First-principles data

compound	case	method	remark	activation energy [eV]	ΔE‡_rev (adsorbed products → TS) [eV]	effective activation barrier E_eff (maximum height of any state above any preceding state, desorption included) [eV]
amorphous SiO2 with 4.1 OH per nm²	reaction O-H* + O-La(C5H5)2* → (O)2La(C5H5)* + CpH (later ligand exchange; following O-H* + LaCp3 → O-La(C5H5)2* + CpH; the grafted La is bonded to one O and two OH of the surface), 1.45 nm² cell	r²SCAN+rVV10	this method missed its lab check on barriers; a higher saddle may lie on the way; one patch of a glass that a learned potential made	0.80	0.81	0.85